Computed values

Compound, Case, Method, Remark, Result
a-HfO2 (6.7 OH/nm²), "reaction O-H* + GaCl3 → O-GaCl2* + HCl at a full inhibitor layer of (dimethylamino)trimethylsilane (bound by SiMe3(NMe2) + H* → SiC3H9* + C2H7N; 2.5 per nm²), 1.19 nm² cell", rev-vdW-DF2//r²SCAN+rVV10, not checked against measurements; one patch of a glass that a learned potential made, "overall reaction energy, separated reactants to separated products -0.36 eV"
bare Cu(111) surface, "reaction HfCp(NMe2)3 → Hf(C5H5)(NMe2)2* + NMe2* (HfCp(NMe2)3 = (cyclopentadienyl)tris(dimethylamido)hafnium) at a full inhibitor layer of butanoic acid (bound by nPrCOOH → C4H7O2* + ½ H2; 6.1 per nm²), less one molecule per cell,, 1.48 nm² cell", r²SCAN+rVV10, "not checked against measurements; a surface atom is drawn up, over an unknown barrier", "reaction energy to the adsorbed products, relative to the separated reactants 2.79 eV"
a-SiO2 (4.1 OH/nm²), "reaction O-H* + Ta(NtBu)(NMe2)3 → O-Ta(NtBu)(NMe2)2* + HNMe2 (Ta(NtBu)(NMe2)3 = (tert-butylimido)tris(dimethylamido)tantalum) at a full inhibitor layer of (dimethylamino)trimethylsilane (bound by SiMe3(NMe2) + H* → SiC3H9* + C2H7N; 2.8 per nm²), 1.45 nm² cell", HSE06-D3(BJ)//r²SCAN+rVV10, not checked against measurements; one patch of a glass that a learned potential made; the slab has a lower form, "reaction energy to the adsorbed products, relative to the separated reactants 0.66 eV; overall reaction energy, separated reactants to separated products 0.76 eV"
bare Ru(0001) surface, "reaction [C4H7O]* + MoO2Cl2 → Cl* + [C4H7O]MoO2Cl* at a full inhibitor layer of butanal (bound by butanal → C4H7O* + ½ H2; 3.8 per nm²), 1.57 nm² cell", r²SCAN+rVV10, not checked against measurements, "reaction energy to the adsorbed products, relative to the separated reactants -1.93 eV"